an isolated neutral Pd–Re atom pair (spin-polarized (unrestricted), lowest state found) was studied in scalar-relativistic r2SCAN, where its net number of unpaired spins (1.8 Å apart) equals 5, its net number of unpaired spins (2 Å apart) equals 5 and its net number of unpaired spins (2.2 Å apart) equals 5.
Within scalar-relativistic PBE0, an isolated neutral B–V atom pair (spin-polarized (unrestricted), lowest state found) (remark: unlike r2SCAN's) is found to have a net number of unpaired spins (0.125 Å apart) of 2, a net number of unpaired spins (0.15 Å apart) of 2, a net number of unpaired spins (0.2 Å apart) of 2, a net number of unpaired spins (0.25 Å apart) of 2, a net number of unpaired spins (0.3 Å apart) of 2 and a net number of unpaired spins (0.35 Å apart) of 2.
an isolated neutral Ca–Hg atom pair (spin-polarized (unrestricted), lowest state found) was studied in scalar-relativistic MP2 (remark: unlike r2SCAN's), where its net number of unpaired spins (2.2 Å apart) equals 0.00 and its net number of unpaired spins (2.4 Å apart) equals 0.00.
an isolated pair of neutral K and Mo atoms (lowest electronic state found, spin-unrestricted) was studied in scalar-relativistic r2SCAN (remark: spin-contaminated, so the true ground state's may differ), where its net number of unpaired spins (2.6 Å apart) equals 5, its net number of unpaired spins (2.8 Å apart) equals 5 and its net number of unpaired spins (3 Å apart) equals 5.
Within scalar-relativistic LDA, an isolated neutral B–Ni atom pair (spin-polarized (unrestricted), lowest state found) (remark: unlike r2SCAN's) is found to have a net number of unpaired spins (0.5 Å apart) of 1.
Within scalar-relativistic r2SCAN, an isolated neutral O–Ta atom pair (spin-polarized (unrestricted), lowest state found) (remark: spin-contaminated, so the true ground state's may differ) is found to have a net number of unpaired spins (0.8 Å apart) of 1, a net number of unpaired spins (1.1 Å apart) of 1, a net number of unpaired spins (1.2 Å apart) of 1, a net number of unpaired spins (1.3 Å apart) of 1, a net number of unpaired spins (1.4 Å apart) of 1 and a net number of unpaired spins (1.5 Å apart) of 1.
Within scalar-relativistic r2SCAN, an isolated neutral Y–Sb atom pair (spin-polarized (unrestricted), lowest state found) is found to have a net number of unpaired spins (0.3 Å apart) of 2, a net number of unpaired spins (0.35 Å apart) of 4, a net number of unpaired spins (0.4 Å apart) of 4, a net number of unpaired spins (0.5 Å apart) of 6, a net number of unpaired spins (0.6 Å apart) of 2 and a net number of unpaired spins (0.7 Å apart) of 2.
Within scalar-relativistic Hartree-Fock, an isolated pair of neutral Hf and Ta atoms (lowest electronic state found, spin-unrestricted) (remark: unlike r2SCAN's) is found to have a net number of unpaired spins (0.45 Å apart) of 3, a net number of unpaired spins (1.5 Å apart) of 3, a net number of unpaired spins (1.6 Å apart) of 3 and a net number of unpaired spins (1.8 Å apart) of 3.
Within scalar-relativistic ωB97M-V, an isolated neutral H–Ru atom pair (spin-polarized (unrestricted), lowest state found) (remark: unlike r2SCAN's) is found to have a net number of unpaired spins (0.05 Å apart) of 1, a net number of unpaired spins (0.07 Å apart) of 1, a net number of unpaired spins (0.1 Å apart) of 1, a net number of unpaired spins (0.125 Å apart) of 1, a net number of unpaired spins (0.15 Å apart) of 1 and a net number of unpaired spins (0.2 Å apart) of 1.
an isolated neutral Kr–Ag atom pair (spin-polarized (unrestricted), lowest state found) was studied in scalar-relativistic r2SCAN, where its net number of unpaired spins (0.3 Å apart) equals 1, its net number of unpaired spins (0.35 Å apart) equals 1, its net number of unpaired spins (0.45 Å apart) equals 3, its net number of unpaired spins (0.5 Å apart) equals 3, its net number of unpaired spins (0.6 Å apart) equals 1 and its net number of unpaired spins (0.7 Å apart) equals 1.
Within scalar-relativistic r2SCAN, an isolated pair of neutral Te and Ta atoms (lowest electronic state found, spin-unrestricted) is found to have a net number of unpaired spins (0.5 Å apart) of 3, a net number of unpaired spins (0.6 Å apart) of 1, a net number of unpaired spins (0.7 Å apart) of 1, a net number of unpaired spins (0.8 Å apart) of 1, a net number of unpaired spins (0.9 Å apart) of 1 and a net number of unpaired spins (1 Å apart) of 1.
an isolated pair of neutral Al and Hg atoms (lowest electronic state found, spin-unrestricted) was studied in scalar-relativistic Hartree-Fock (remark: unlike r2SCAN's), where its net number of unpaired spins (1.3 Å apart) equals 3, its net number of unpaired spins (1.4 Å apart) equals 3 and its net number of unpaired spins (1.5 Å apart) equals 3.